DFT results

crystal & space group & system & theory & remark & result \\
\hline
Ga$_{5}$AlN$_{6}$ & P31m & uniaxial strain ∥ [11$\bar{2}$0]: -2% & GFN1-xTB (tight binding) & - & strain energy per atom 2.349 meV atom⁻¹; σ (uniaxial, tension positive) -2.925 GPa \\
Na6BiSbO8 & P2 & -1.5% biaxial strain in the (100) plane & SevenNet-0 (machine-learned potential) & - & strain energy per atom 2.369 meV atom⁻¹; mean in-plane stress σ$_{∥}$ (positive = tensile) -1.966 GPa \\
zinc blende ZnO & - & -1% biaxial strain parallel to (111) & Tersoff (force field) & - & strain energy per atom 1.645 meV atom⁻¹; mean in-plane stress σ$_{∥}$ (positive = tensile) -2.257 GPa \\
Fe$_{5}$Co$_{4}$Ni & Cmmm & +2.4% biaxial strain parallel to (001) & PET-OMat-S (machine-learned potential) & - & strain energy per atom 3.190 meV atom⁻¹; mean in-plane stress σ$_{∥}$ (positive = tensile) 1.959 GPa \\
2H-WSe$_{2}$ & - & ε$_{biax}$ = -3% in the (0001) plane, all other strains zero & rVV10 & - & strain energy per atom 27.88 meV atom⁻¹; mean in-plane stress σ$_{∥}$ (positive = tensile) -7.368 GPa \\
Ti$_{4}$MoN$_{5}$ & C2/m & -3% biaxial strain parallel to (001) & GFN1-xTB (tight binding) & - & strain energy per atom 17.91 meV atom⁻¹; mean in-plane stress σ$_{∥}$ (positive = tensile) -9.934 GPa \\
TiTa2Nb2N5 & C2/m & +3% biaxial strain in the (010) plane, other dimensions held & SevenNet-0 (machine-learned potential) & - & strain energy per atom 39.78 meV atom⁻¹; mean in-plane stress σ$_{∥}$ (positive = tensile) 18.15 GPa \\
CsCl-type MgPd & - & uniaxial strain ∥ [001]: +2% & AM05 & doubtful & strain energy per atom -1.120 meV atom⁻¹ \\
Sn$_{2}$GeSi & Pm & uniaxial strain ∥ [001]: -3% & MACE-MPA-0 (machine-learned potential) & - & strain energy per atom 6.063 meV atom⁻¹; σ (uniaxial, tension positive) -2.301 GPa \\
marcasite-type FeSe$_{2}$ & - & -1% biaxial strain parallel to (010) & SevenNet-l3i5 (machine-learned potential) & - & strain energy per atom 1.869 meV atom⁻¹; mean in-plane stress σ$_{∥}$ (positive = tensile) -1.792 GPa \\
RhCo & R-3m & +2% uniaxial strain along [11-20] & CHGNet 0.3.0 (machine-learned potential) & - & strain energy per atom 1.933 meV atom⁻¹; σ (uniaxial, tension positive) 2.225 GPa \\
NbMoCo$_{6}$ & P$\bar{6}$m2 & uniaxial strain ∥ [11$\bar{2}$0]: -1.2% & PET-OMat-S (machine-learned potential) & - & strain energy per atom 1.702 meV atom⁻¹; σ (uniaxial, tension positive) -3.848 GPa \\
ZnCdSSe & Pm & +2% strain along the [010] axis, no transverse cell relaxation & Stillinger-Weber (force field) & - & strain energy per atom 3.521 meV atom⁻¹; σ (uniaxial, tension positive) 2.369 GPa \\
Ti4VCN4 & Immm & -1% biaxial strain in the (001) plane & GFN1-xTB (tight binding) & - & strain energy per atom 2.234 meV atom⁻¹; mean in-plane stress σ$_{∥}$ (positive = tensile) -4.489 GPa \\
MnFeCo$_{3}$Ni$_{3}$ & P4mm & uniaxial strain ∥ [110]: +2% & MEAM (force field) & - & strain energy per atom 2.952 meV atom⁻¹; σ (uniaxial, tension positive) 4.100 GPa \\
EuFe2PAs & I4mm & -0.8% uniaxial strain along [100] & SevenNet-0 (machine-learned potential) & - & strain energy per atom 0.320 meV atom⁻¹; σ (uniaxial, tension positive) -0.788 GPa \\
KNbO3 & Pm-3m & +0.75% shear strain between [001] and [110] & PET-OMat-S+D3(BJ) (machine-learned potential) & - & strain energy per atom 0.210 meV atom⁻¹; shear stress σ$_{s}$ 0.676 GPa \\
SnSi$_{5}$ & P3m1 & ε$_{biax}$ = +1% in the (0001) plane, all other strains zero & GFN1-xTB (tight binding) & - & strain energy per atom 2.443 meV atom⁻¹; mean in-plane stress σ$_{∥}$ (positive = tensile) 1.642 GPa \\
Ni$_{2}$GeSi & P2$_{1}$/m & +1.6% biaxial strain parallel to (100) & RPBE & doubtful & strain energy per atom 3.607 meV atom⁻¹ \\
CdZn3S3Se & R3m & +3% biaxial strain in the (0001) plane & SevenNet-0 (machine-learned potential) & - & strain energy per atom 13.90 meV atom⁻¹; mean in-plane stress σ$_{∥}$ (positive = tensile) 3.181 GPa \\
In$_{2}$AlNSb$_{2}$ & I$\bar{4}$m2 & -1% biaxial strain parallel to (001) & MACE-MPA-0 (machine-learned potential) & - & strain energy per atom 0.894 meV atom⁻¹; mean in-plane stress σ$_{∥}$ (positive = tensile) -0.551 GPa \\
LaZn$_{2}$Pt$_{3}$ & Cmmm & uniaxial strain ∥ [010]: +0.8% & DFT-PBE & - & strain energy per atom 0.348 meV atom⁻¹; σ (uniaxial, tension positive) 0.703 GPa \\
MoS$_{2}$ & - & atomically thin sheet, uniaxially strained in-plane by -1.6%, normal to a shortest lattice vector & SevenNet-l3i5 (machine-learned potential) & - & strain energy per atom 2.185 meV atom⁻¹; uniaxial stress as force per unit width (positive for tension) -1.492 N/m \\
RuCoNiSi$_{6}$ & P3m1 & +3% biaxial strain parallel to (0001) & MACE-MPA-0 (machine-learned potential) & - & strain energy per atom 14.74 meV atom⁻¹; mean in-plane stress σ$_{∥}$ (positive = tensile) 5.739 GPa \\
sphalerite-type CdTe & - & +1.2% biaxial strain parallel to (001) & PET-OMAD-S (machine-learned potential) & - & strain energy per atom 1.137 meV atom⁻¹; mean in-plane stress σ$_{∥}$ (positive = tensile) 0.458 GPa \\
MgZnGe$_{2}$O$_{6}$ & R3 & -2% biaxial strain parallel to (0001) & MACE-MPA-0 (machine-learned potential) & - & strain energy per atom 10.93 meV atom⁻¹; mean in-plane stress σ$_{∥}$ (positive = tensile) -8.800 GPa \\
HfSSe & P3m1 & +0.5% biaxial strain in the (0001) plane & PBE+D3(BJ) & - & strain energy per atom 0.310 meV atom⁻¹; mean in-plane stress σ$_{∥}$ (positive = tensile) 0.756 GPa \\
rock-salt CsF & Fm-3m & +3% biaxial strain in the (001) plane, other dimensions held & PBEsol+D3 & - & strain energy per atom 8.700 meV atom⁻¹; mean in-plane stress σ$_{∥}$ (positive = tensile) 1.634 GPa \\
Cd4SSeTe2 & Pm, #6 & +3% biaxial strain in (001), no Poisson relaxation & Stillinger-Weber (force field) & - & strain energy per atom 18.70 meV atom⁻¹; mean in-plane stress σ$_{∥}$ (positive = tensile) 3.169 GPa \\
Ti$_{3}$CN$_{2}$ & P$\bar{3}$m1 & ε$_{biax}$ = +1.6% in the (0001) plane, all other strains zero & GFN1-xTB (tight binding) & - & strain energy per atom 9.427 meV atom⁻¹; mean in-plane stress σ$_{∥}$ (positive = tensile) 8.456 GPa \\
ZrMoS$_{4}$ & - & atomically thin sheet, biaxially strained in plane by +3.6% & DFT-PBE & - & strain energy per atom 32.06 meV atom⁻¹; average in-plane stress (tensile positive) 4.013 N/m \\
NaNbS$_{2}$ & P6$_{3}$/mmc & -1.5% biaxial strain parallel to (0001) & PET-MAD-S 1.6 (machine-learned potential) & - & strain energy per atom 5.267 meV atom⁻¹; mean in-plane stress σ$_{∥}$ (positive = tensile) -3.174 GPa \\